DFT results

Compound; Space group; System; Theory; Remark; EA [eV]
SnPt2O6; -; neutral O monovacancy (V_O) (next to 3 Pt) in a sheet, 27-atom supercell; HSE; doubtful; 5.66
Na5InO4; Pmmn; (010) surface plane, film thickness 11.4 Å; LDA; -; 2.56